Simulation summary

## aluminum nitride (AlN), nearest-neighbor v_{Al}–Be_{Al} pair, charge -1, spin 3/2, about Cs symmetry, nucleus: Be with 4 N at 1.76 to 1.83 Å, part of the defect, 1.76 Å from the atom with the most spin
PBEsol on HSE06 geometries results
remark: a state with opposed spins is lower; the ground state is unsure
A_iso(⁹Be): 1.09 MHz
⁹Be dipolar HFC constant A_dip (A∥ = A_iso + 2A_dip): -0.30 MHz
CQ(⁹Be): -0.20 MHz
∫(ρ↑ − ρ↓) dV over the atom's Voronoi cell: -0.002 electrons